When monoclinic Ni4Sb2O9 (Cc) is calculated with r2SCAN+U, the maximal altermagnetic spin-splitting energy is 0.18 eV, the average altermagnetic spin splitting is 0.031 eV and the E(lowest non-altermagnetic order) − E(lowest altermagnetic order) is 2.0 meV per magnetic atom.

When orthorhombic BaLuCuS3 (Cmcm) is calculated with r²SCAN, the theoretical density is 5.83 g cm⁻³ and the E_coh per atom is 5.14 eV per atom.

When orthorhombic MnPt3O6 (Cmmm) is calculated with r²SCAN, the net magnetic moment μ is 0.00 μB per atom.

When Cs3Cr3Hg4Sb5 (Amm2) is calculated with r²SCAN, the atomic volume is 33.9 Å^3/atom.

When BaPdTe (P213) is calculated with HSE06, the theoretical energy gap is 1.34 eV.

When cubic HfCoAs (F-43m) is calculated with r²SCAN, the theoretical density is 10.81 g cm⁻³, the energy relative to the most stable decomposition products is -50 meV atom⁻¹ and the E_coh per atom is 5.47 eV per atom.

We ran r²SCAN on rhombohedral Sr2Re6S11 (R-3c) and found that its theoretical density is 7.17 g cm⁻³, its energy relative to the most stable decomposition products is -22 meV atom⁻¹ and its E_coh per atom is 5.30 eV per atom.

When tetragonal EuPt2As2 (P4/nmm) is calculated with r²SCAN, the theoretical density is 11.75 g cm⁻³, the energy relative to the most stable decomposition products is 70 meV atom⁻¹, the E_coh per atom is 4.74 eV per atom and the total density of states (TDOS) at EF is 0.73 per eV per atom.